DFT-r2SCAN gives Ac3InGa5O14 (P321) an In 5s PDOS at E_F (states/eV/In atom) of 0.00, an In 5p PDOS at E_F (states/eV/In atom) of 0.014, a Ga 4s PDOS at E_F (states/eV/Ga atom) of 0.001, a Ga 4p PDOS at E_F (states/eV/Ga atom) of 0.007, an Ac 6d PDOS at E_F (states/eV/Ac atom) of 0.035 and an Ac 5f PDOS at E_F (states/eV/Ac atom) of 0.034.
DFT-r2SCAN predicts that YMn4S8 (R-3m) has an Y 4d PDOS at E_F (states/eV/Y atom) of 0.15, a Mn 3d PDOS at E_F (states/eV/Mn atom) of 0.51 and a S 3p PDOS at E_F (states/eV/S atom) of 0.43.
r2SCAN+rVV10 gives the Mg-Au-Bi compound Mg₁₀AuBi₄ (I4/m) an Au 5d PDOS at E_F (states/eV/Au atom) of 0.056, a Bi 6s PDOS at E_F (states/eV/Bi atom) of 0.032 and a Bi 6p PDOS at E_F (states/eV/Bi atom) of 0.053.
DFT-r2SCAN predicts that the Mo-Mn-Fe compound MoMnFe (R3̄m) has a Mo 4d PDOS at E_F (states/eV/Mo atom) of 0.78, a Mn 3d PDOS at E_F (states/eV/Mn atom) of 0.61 and a Fe 3d PDOS at E_F (states/eV/Fe atom) of 0.92.
DFT-r2SCAN gives the Nb-Mo-Rh compound Nb₆MoRh (Pm3̄) a Nb 4d PDOS at E_F (states/eV/Nb atom) of 0.73, a Mo 4d PDOS at E_F (states/eV/Mo atom) of 0.82 and a Rh 4d PDOS at E_F (states/eV/Rh atom) of 0.38.
DFT-r2SCAN gives the Cu-Au-Zn compound CuAu₂Zn₆ (C2/m) a Cu 3d PDOS at E_F (states/eV/Cu atom) of 0.067, an Au 5d PDOS at E_F (states/eV/Au atom) of 0.047 and a Zn 3d PDOS at E_F (states/eV/Zn atom) of 0.005.
r2SCAN+rVV10 gives the lanthanum scandium antimonide LaSc₅Sb₆ (C2/m) a La 5d PDOS at E_F (states/eV/La atom) of 0.20, a La 4f PDOS at E_F (states/eV/La atom) of 0.033, a Sc 3d PDOS at E_F (states/eV/Sc atom) of 0.18, a Sb 5s PDOS at E_F (states/eV/Sb atom) of 0.001 and a Sb 5p PDOS at E_F (states/eV/Sb atom) of 0.086.
DFT-r2SCAN predicts that the Sc-Mn-Ir compound Sc₅MnIr₆ (Immm) has a Sc 3d PDOS at E_F (states/eV/Sc atom) of 0.14, a Mn 3d PDOS at E_F (states/eV/Mn atom) of 0.14 and an Ir 5d PDOS at E_F (states/eV/Ir atom) of 0.17.
DFT-r2SCAN predicts that the Sr-Pt-Zn-Al compound Sr₂PtZn₃Al₄ (P4̄m2) has a Sr 4d PDOS at E_F (states/eV/Sr atom) of 0.58, a Pt 5d PDOS at E_F (states/eV/Pt atom) of 0.32, a Zn 3d PDOS at E_F (states/eV/Zn atom) of 0.014 and an Al 3p PDOS at E_F (states/eV/Al atom) of 0.49.
DFT-r2SCAN predicts that the Ni-Ru-Pt compound Ni₂RuPt₃ (Cmmm) has a Ni 3d PDOS at E_F (states/eV/Ni atom) of 1.26, a Ru 4d PDOS at E_F (states/eV/Ru atom) of 1.47 and a Pt 5d PDOS at E_F (states/eV/Pt atom) of 0.69.
DFT-r2SCAN gives the Mg-Ti-Rh-Pd compound MgTiRhPd (F4̄3m) a Ti 3d PDOS at E_F (states/eV/Ti atom) of 1.14, a Rh 4d PDOS at E_F (states/eV/Rh atom) of 0.52 and a Pd 4d PDOS at E_F (states/eV/Pd atom) of 0.40.
DFT-r2SCAN predicts that the Hf-Ti-Mo-Ni compound HfTiMoNi (F4̄3m) has a Hf 5d PDOS at E_F (states/eV/Hf atom) of 0.28, a Ti 3d PDOS at E_F (states/eV/Ti atom) of 0.46, a Mo 4d PDOS at E_F (states/eV/Mo atom) of 0.28 and a Ni 3d PDOS at E_F (states/eV/Ni atom) of 0.57.
r2SCAN+rVV10 predicts that the barium manganese selenide Ba₂MnSe₄ (Pnma) has a Ba 5d PDOS at E_F (states/eV/Ba atom) of 0.065, a Mn 3d PDOS at E_F (states/eV/Mn atom) of 0.52 and a Se 4p PDOS at E_F (states/eV/Se atom) of 0.31.
DFT-r2SCAN predicts that La₂FeRuAs₂O₂ (P4̄m2) has a La 5d PDOS at E_F (states/eV/La atom) of 0.028, a La 4f PDOS at E_F (states/eV/La atom) of 0.006, a Fe 3d PDOS at E_F (states/eV/Fe atom) of 0.18, a Ru 4d PDOS at E_F (states/eV/Ru atom) of 0.16, an As 4s PDOS at E_F (states/eV/As atom) of 0.001 and an As 4p PDOS at E_F (states/eV/As atom) of 0.044.
DFT-r2SCAN gives the Cu-Au compound Cu₃Au₅ (Cmmm) a Cu 3d PDOS at E_F (states/eV/Cu atom) of 0.091 and an Au 5d PDOS at E_F (states/eV/Au atom) of 0.093.
DFT-r2SCAN gives the manganese iron germanide MnFe₁₄Ge (Cmmm) a Mn 3d PDOS at E_F (states/eV/Mn atom) of 0.81, a Fe 3d PDOS at E_F (states/eV/Fe atom) of 0.58, a Ge 4s PDOS at E_F (states/eV/Ge atom) of 0.059 and a Ge 4p PDOS at E_F (states/eV/Ge atom) of 0.19.
DFT-r2SCAN predicts that FePt4 (C2) has a Fe 3d PDOS at E_F (states/eV/Fe atom) of 0.46 and a Pt 5d PDOS at E_F (states/eV/Pt atom) of 0.55.
DFT-r2SCAN gives the barium lanthanum rhodium oxide Ba₂LaRhO₆ (C2/m) a Ba 5d PDOS at E_F (states/eV/Ba atom) of 0.073, a La 5d PDOS at E_F (states/eV/La atom) of 0.11, a La 4f PDOS at E_F (states/eV/La atom) of 0.041, a Rh 4d PDOS at E_F (states/eV/Rh atom) of 2.01 and an O 2p PDOS at E_F (states/eV/O atom) of 0.24.
DFT-r2SCAN predicts that the Sc-Ti-Cu compound ScTiCu₄ (P4/mmm) has a Sc 3d PDOS at E_F (states/eV/Sc atom) of 0.29, a Ti 3d PDOS at E_F (states/eV/Ti atom) of 0.62 and a Cu 3d PDOS at E_F (states/eV/Cu atom) of 0.036.
DFT-r2SCAN gives the La-Ru-Ga compound La₃Ru₂Ga₃ (C2/m) a La 5d PDOS at E_F (states/eV/La atom) of 0.38, a La 4f PDOS at E_F (states/eV/La atom) of 0.078, a Ru 4d PDOS at E_F (states/eV/Ru atom) of 0.58, a Ga 4s PDOS at E_F (states/eV/Ga atom) of 0.039 and a Ga 4p PDOS at E_F (states/eV/Ga atom) of 0.40.
DFT-r2SCAN predicts that the La-Co-Al compound La₃Co₂Al₃ (C2/m) has a La 5d PDOS at E_F (states/eV/La atom) of 0.44, a La 4f PDOS at E_F (states/eV/La atom) of 0.062, a Co 3d PDOS at E_F (states/eV/Co atom) of 0.51 and an Al 3p PDOS at E_F (states/eV/Al atom) of 0.32.
DFT-r2SCAN gives the Sc-Rh-Ga compound Sc₅Rh₆Ga (Immm) a Sc 3d PDOS at E_F (states/eV/Sc atom) of 0.18, a Rh 4d PDOS at E_F (states/eV/Rh atom) of 0.14, a Ga 4s PDOS at E_F (states/eV/Ga atom) of 0.020 and a Ga 4p PDOS at E_F (states/eV/Ga atom) of 0.27.
r2SCAN+rVV10 predicts that Ba5BiI5 (C2/m) has a Ba 5d PDOS at E_F (states/eV/Ba atom) of 0.83, a Bi 6s PDOS at E_F (states/eV/Bi atom) of 0.002, a Bi 6p PDOS at E_F (states/eV/Bi atom) of 0.072 and an I 5p PDOS at E_F (states/eV/I atom) of 0.032.
DFT-r2SCAN predicts that the Y-Mg-Ga compound Y₂Mg₃Ga₂ (C2/m) has an Y 4d PDOS at E_F (states/eV/Y atom) of 1.26, a Ga 4s PDOS at E_F (states/eV/Ga atom) of 0.028 and a Ga 4p PDOS at E_F (states/eV/Ga atom) of 0.48.
DFT-r2SCAN predicts that CaGeAs (P4/nmm) has a Ca 3d PDOS at E_F (states/eV/Ca atom) of 0.11, a Ge 4s PDOS at E_F (states/eV/Ge atom) of 0.044, a Ge 4p PDOS at E_F (states/eV/Ge atom) of 0.32, an As 4s PDOS at E_F (states/eV/As atom) of 0.003 and an As 4p PDOS at E_F (states/eV/As atom) of 0.28.
DFT-r2SCAN predicts that Na2BaCd2Sn2 (R-3m) has a Ba 5d PDOS at E_F (states/eV/Ba atom) of 0.28, a Cd 4d PDOS at E_F (states/eV/Cd atom) of 0.004, a Sn 5s PDOS at E_F (states/eV/Sn atom) of 0.001 and a Sn 5p PDOS at E_F (states/eV/Sn atom) of 0.13.
DFT-r2SCAN predicts that the chromium iron aluminum boride CrFe₂AlB₄ (Pmmm) has a Cr 3d PDOS at E_F (states/eV/Cr atom) of 1.14, a Fe 3d PDOS at E_F (states/eV/Fe atom) of 0.47, an Al 3p PDOS at E_F (states/eV/Al atom) of 0.083 and a B 2p PDOS at E_F (states/eV/B atom) of 0.076.
DFT-r2SCAN gives the yttrium copper gold silicide YCuAuSi₂ (I4̄m2) an Y 4d PDOS at E_F (states/eV/Y atom) of 0.36, a Cu 3d PDOS at E_F (states/eV/Cu atom) of 0.072, an Au 5d PDOS at E_F (states/eV/Au atom) of 0.062 and a Si 3p PDOS at E_F (states/eV/Si atom) of 0.18.
DFT-r2SCAN predicts that CrAg7 (Fm-3m) has a Cr 3d PDOS at E_F (states/eV/Cr atom) of 0.23 and an Ag 4d PDOS at E_F (states/eV/Ag atom) of 0.035.
DFT-r2SCAN predicts that the samarium cobalt silicide SmCoSi₂ (Cmcm) has a Sm 5d PDOS at E_F (states/eV/Sm atom) of 0.50, a Co 3d PDOS at E_F (states/eV/Co atom) of 0.74 and a Si 3p PDOS at E_F (states/eV/Si atom) of 0.21.
DFT-r2SCAN predicts that Co3Ga (I4/mmm) has a Co 3d PDOS at E_F (states/eV/Co atom) of 0.61, a Ga 4s PDOS at E_F (states/eV/Ga atom) of 0.047 and a Ga 4p PDOS at E_F (states/eV/Ga atom) of 0.25.
DFT-r2SCAN gives Ca8CuIn2 (C2/m) a Ca 3d PDOS at E_F (states/eV/Ca atom) of 0.54, a Cu 3d PDOS at E_F (states/eV/Cu atom) of 0.039, an In 5s PDOS at E_F (states/eV/In atom) of 0.012 and an In 5p PDOS at E_F (states/eV/In atom) of 0.73.